Computed values

When the reaction Ta-O-H* + SiCl4 → Ta-O-SiCl3* + HCl (next cycle's ligand exchange; following O-H* + TaCl5 → O-TaCl4* + HCl and then O-TaCl4* + H2O → O-TaCl3(OH)* + HCl and then O-TaCl3(OH)* + H2O → O-TaCl2(OH)2* + HCl and then O-TaCl2(OH)2* + H2O → O-TaCl(OH)3* + HCl and then O-TaCl(OH)3* + H2O → O-Ta(OH)4* + HCl; the grafted Ta is bonded to one O and one OH of the surface) on (101) surface of α-cristobalite SiO$_2$ with 4.9 Q³ silanols per nm² (simulation box cross-sectional area: 1.63 nm2) is calculated with r2SCAN+rVV10 (remark: not checked against measurements), the binding energy of the reactant to the surface (negative if bound) is -0.61 eV, the reaction energy from separated reactants to separated products is -0.45 eV, the energy of the separated products relative to the separated reactants for the best site identified is -0.70 eV, the E(adsorbed products before desorption) − E(separated reactants) is -0.80 eV and the energy change on desorption of the product molecule (adsorbed → gas) is 0.35 eV.